Simulation summary

LAK on r²SCAN geometries run on amorphous InGaZnO4 generated with a cooling rate of 270 K/ps, O atom (bonded to 2 In and 1 Ga; 3.71 Å from the defect) at an O vacancy (charge +2; the missing O was bonded to 2 In and 1 Ga; nearest metals In at 2.6 Å, In at 2.6 Å, Zn at 2.8 Å, In at 2.9 Å and Ga at 3.1 Å) (remark: such values missed their lab check; a learned potential made the glass) finished: quadrupole coupling C_Q of ¹⁷O = 3.98 MHz